RPBE-D3//r2SCAN+rVV10 run on Cr(CO)6 adsorbed on H-terminated Si(100)-(2×1) with one H per dimer atom, 0.85 intact molecules per nm² (remark: not checked against measurements) finished: adsorption energy, negative when adsorption is favourable = -0.38 eV
r2SCAN+rVV10//rev-vdW-DF2 run on AlH(CH3)Cl(ads) on CoAl(110) with Al/Co termination (remark: the same calculation in rev-vdW-DF2 missed its lab check; some starts fell apart, so it may be short-lived; the slab's lower magnetic state isn't used) finished: surface binding energy of the adsorbate, E_b (negative if bound) = -3.04 eV, reaction energy to form it from solid aluminum and gaseous CH4, HCl and H2 = -2.99 eV
optB88-vdW//rev-vdW-DF2 run on PF3 adsorbed on O-precovered Ru(0001) with 9.8 O atoms per nm², in-plane cell area 1.02 nm² (remark: the same calculation in rev-vdW-DF2 missed its lab check on clean surfaces) finished: surface binding energy of the adsorbate, E_b (negative if bound) = -1.43 eV, change in adsorption energy relative to the clean surface (positive = weaker binding) = 0.37 eV
r2SCAN+rVV10 run on HfBr4 adsorbed on amorphous HfO2 with 6.7 OH per nm², coverage 0.84 per nm², intact (remark: not checked against measurements; one small patch, and a learned potential made the glass) finished: adsorption energy, negative when adsorption is favourable = -2.87 eV
r2SCAN+rVV10 run on HNMe2 adsorbed on Mo(110), with half a layer of O in threefold hollows (2×1), 0.89 intact molecules per nm² (remark: not checked against measurements) finished: adsorption energy, negative when adsorption is favourable = -1.42 eV
rev-vdW-DF2//r2SCAN+rVV10 run on RuO4 adsorbed on bare rutile SnO2(110), coverage 0.78 per nm², intact (remark: not checked against measurements; depends on the slab's thickness) finished: adsorption energy, negative when adsorption is favourable = -0.97 eV
r2SCAN+rVV10 run on HNMe2 adsorbed on hydroxylated α-Al2O3(0001), with 15.3 bridging OH per nm², 0.73 intact molecules per nm² (remark: not checked against measurements) finished: adsorption energy, negative when adsorption is favourable = -0.63 eV
rev-vdW-DF2//r2SCAN+rVV10 run on SOCl2 bound to hydroxylated monoclinic ZrO2(-111), areal density of bridging OH 4.5/nm², 0.75 intact molecules per nm² (remark: not checked against measurements; at best metastable, as a reacted form is lower in r2SCAN+rVV10) finished: adsorption energy, negative when adsorption is favourable = -0.81 eV